Calculated properties

tetragonal MgPt₁₂Ga₃ [P4/mmm, No. 123], neutral Pt antisite on the Ga site (Pt_Ga) (site 2 of 2), 32 atoms/cell by DFT-PBEsol => density of states within about 0.4 eV of the Fermi level 0.765 states/eV per atom
PtPd4Bi [C2/m], Pb substituting for Bi, 1 in 6 by SOGGA => density of states within about 0.4 eV of the Fermi level 0.843 states/eV per atom
β-MoGe2 [I4/mmm], Al substituting for Ge, 1 in 18 by GAM => density of states within about 0.4 eV of the Fermi level 0.268 states/eV per atom
Fe3Ir13 [Amm2], neutral Fe-on-Ir antisite (site 3 of 7), 32-atom cell by DFT (LDA) => density of states within about 0.4 eV of the Fermi level 1.132 states/eV per atom, spin polarisation near the Fermi level 0.55 %, net spin moment of the cell 16.79 μB, largest spin moment on one atom 2.457 μB
tetragonal La₂Ni₃CuAs₄ [P4̄m2, No. 115] by r2SCAN+rVV10 => density of states within about 0.4 eV of the Fermi level 0.374 states/eV per atom
cubic trinickel silicide [Pm3̄m, No. 221] by DFT-r2SCAN => density of states within about 0.4 eV of the Fermi level 0.603 states/eV per atom, shear modulus (Hill average) 117.9 GPa, Young's modulus (Hill average) 303.4 GPa, elastic constant C11 348.3 GPa, elastic constant C12 181.2 GPa, elastic constant C44 148.5 GPa [lab value: Young's modulus 139.3 GPa]
Ba4GaO [Pmn21], neutral Ba vacancy (13-fold site), 24-atom cell by DFT-PBEsol (remark: doubtful: a label or description may not fit the structure that was computed) => density of states within about 0.4 eV of the Fermi level 0.963 states/eV per atom
monoclinic La₃Rh₂Pt₇ [C2/m, No. 12] by HISS => density of states within about 0.4 eV of the Fermi level 0.470 states/eV per atom
orthorhombic NaLiRu₂O₄ [Fdd2, No. 43] by DFT-r2SCAN => density of states within about 0.4 eV of the Fermi level 0.467 states/eV per atom, energy of mixing from LiRuO2 and NaRuO2 in the Pnnm structure 3.769 meV/atom
triclinic Pd₅Se [P1̄, No. 2] by DFT (LDA) => density of states within about 0.4 eV of the Fermi level 0.784 states/eV per atom
monoclinic InGa₅N₅As [Cm, No. 8], neutral Cu interstitial (Cuᵢ), 36 atoms/cell by r2SCAN+D3(BJ)-ATM => density of states within about 0.4 eV of the Fermi level 0.083 states/eV per atom
TaWS₃Te, substitutional Br on the Te site (Br_Te) in a sheet, 1 of 6 replaced by mBEEF => density of states within about 0.4 eV of the Fermi level 0.411 states/eV per atom
monoclinic Hf₇PdN₈ [Cm, No. 8], near pair by DFT-r2SCAN => density of states within about 0.4 eV of the Fermi level 0.221 states/eV per atom
tetragonal Zr₃Pd₂In [P4/mmm, No. 123], substitutional Pb on the In site (Pb_In), 1 of 4 replaced by HISS => density of states within about 0.4 eV of the Fermi level 0.614 states/eV per atom
NiSi [Pmmn], Co substituting for Ni, 1 in 16 by DFT-HSE06 => density of states within about 0.4 eV of the Fermi level 0.181 states/eV per atom
tetragonal HfTaV₂Ge₂ [P4mm, No. 99], neutral Hf-site vacancy (v_Hf), 24 atoms/cell by r2SCAN+SOC => density of states within about 0.4 eV of the Fermi level 0.500 states/eV per atom
monoclinic Mn₆Sn₂CN [C2/m, No. 12] by DFT-PBEsol => density of states within about 0.4 eV of the Fermi level 0.820 states/eV per atom, spin polarisation near the Fermi level -28.93 %, shear modulus (Hill average) 55.51 GPa, Young's modulus (Hill average) 149.3 GPa, highest zone-centre vibration of the computed cell 667.2 cm⁻¹, largest spin moment on one atom 2.477 μB
orthorhombic Ba₂MgAu₄Ge₃ [C222, No. 21], substitutional As on the Ge site (As_Ge) (5-fold site), 1 of 9 replaced by DFT-r2SCAN => density of states within about 0.4 eV of the Fermi level 0.386 states/eV per atom
monoclinic Ta₂W₃S₅Se₅ [Cm, No. 8], neutral S antisite on the Se site (S_Se) (site 1 of 5), 30 atoms/cell by rVV10 => density of states within about 0.4 eV of the Fermi level 0.278 states/eV per atom
tetragonal Ti₂WCu [P4/mmm, No. 123], neutral Cu-site vacancy (V_Cu), 32 atoms/cell by BEEF-vdW => density of states within about 0.4 eV of the Fermi level 1.014 states/eV per atom
C11b Ti₂Pd, substitutional Mo on the Ti site (Mo_Ti), 1 of 18 replaced by r2SCAN+SOC => density of states within about 0.4 eV of the Fermi level 0.768 states/eV per atom
tetragonal Ag₁₅In₄Bi [P4/mmm, No. 123], neutral In-site vacancy (V_In) (site 1 of 2), 40 atoms/cell by DFT-PBEsol => density of states within about 0.4 eV of the Fermi level 0.304 states/eV per atom
monoclinic V₃Mo₈ [C2/m, No. 12], substitutional Nb on the vanadium site (Nb_V) (site 2 of 2), 1 of 9 replaced by HISS => density of states within about 0.4 eV of the Fermi level 0.409 states/eV per atom
trigonal palladium silicide [P31m, No. 157], substitutional Au on the Pd site (Au_Pd) (4-fold site), 1 of 18 replaced by DFT-PBEsol => density of states within about 0.4 eV of the Fermi level 0.179 states/eV per atom
cubic AgGa₇ [Fm3̄m, No. 225], neutral C interstitial (Cᵢ), 32 atoms/cell by DFT-r2SCAN => density of states within about 0.4 eV of the Fermi level 0.361 states/eV per atom
trigonal Nb₃V₂C₂N₃ [P3m1, No. 156], neutral N-site vacancy (v_N) (next to 6 Nb), 40 atoms/cell by DFT-r2SCAN => density of states within about 0.4 eV of the Fermi level 0.484 states/eV per atom
hexagonal Mg₃Pt₃Al₂ [P6₃/mcm, No. 193], neutral Mg antisite on the Pt site (Mg_Pt), 32 atoms/cell by BEEF-vdW => density of states within about 0.4 eV of the Fermi level 0.337 states/eV per atom
BaMgGa [P4/nmm], Sn substituting for Ga, 1 in 8 by optPBE-vdW => density of states within about 0.4 eV of the Fermi level 0.717 states/eV per atom
tetragonal SrMg₂InGe [I4mm, No. 107] by DFT-HSE06 => density of states within about 0.4 eV of the Fermi level 0.225 states/eV per atom
trigonal Hf₅TaC₂ [P3m1, No. 156] by r2SCAN+D3(BJ)-ATM => density of states within about 0.4 eV of the Fermi level 0.686 states/eV per atom
rhombohedral Zr₃Mo₃N₄ [R32, No. 155], neutral interstitial N (Nᵢ), 40 atoms/cell by optB88-vdW => density of states within about 0.4 eV of the Fermi level 0.502 states/eV per atom
orthorhombic Hf₂BN [Cmcm, No. 63], neutral Hf-site vacancy (V_Hf) (5-fold site), 32 atoms/cell by DFT-HSE06 => density of states within about 0.4 eV of the Fermi level 0.202 states/eV per atom